{"formula": "low-cristobalite SiO2(101) (single-silanol coverage: 4.9 nm⁻²)", "case": "band of the rock of CH3 bonded to C (the 2nd highest in wavenumber of 4 such; 4 modes per cell) at the reacting site after the step O-H* + Mo(NtBu)2(NMe2)2 → O-Mo(NtBu)2(NMe2)* + HNMe2, 1.6 nm² supercell", "xc": "rev-vdW-DF2", "remark": "not checked against measurements; the product may have lower forms", "per-cell infrared absorption intensity for light polarized normal to the surface [km/mol]": 18}
{"formula": "the gas-phase oxidative addition Ni(CO)3 + HCl → NiHCl(CO)3", "xc": "ωB97X-D3(BJ)", "chlorine–hydrogen distance across the broken bond in the product [angstrom]": 3.66, "MBO of the broken Cl–H bond in the product": 0.04, "new Ni–Cl bond length in the product [angstrom]": 2.22, "Ni-Cl Mayer BO (bond formed, product)": 0.84, "new Ni–H bond length in the product [angstrom]": 1.44, "Ni-H Mayer BO (bond formed, product)": 0.81}